Simulation summary

1. a free-standing (-111) film of 6 cation layers cut from monoclinic (P21/c) HfO2, bare, doped with 1 Nb for Hf and 1 N for O per 44 Å² cell, dopants in the outermost cation layer: r²SCAN+rVV10 (remark: not checked against measurements) minimum Nb–N distance 1.88 Å, average change in host bond vectors far from the dopant sites 0.00 Å